Q: What does RPBE ΔSCF on r2SCAN+rVV10 geometries give for a surface Ru atom (bonded to H, O and 9 Ru, and to Ge of the adsorbate; 1.0 Å below the adsorbate-free surface's top heavy atom) beside reacted GeH4 (split into GeH3 (on Ru) and H (on Ru)) on (2×2)-O_hcp/Ru(0001) at θ_O = 0.25 (surface concentration Γ = 0.99 nm⁻²) (remark: its lab check passed, but had no case like this; other products may be lower)?
A: The Ru 3d5/2 core-level binding energy (CLBE, Fermi-level reference, aligned to one measured peak) is 280.00 eV and the EB(Ru 3d5/2) − EB(substrate Ru 3d5/2) is 0.00 eV.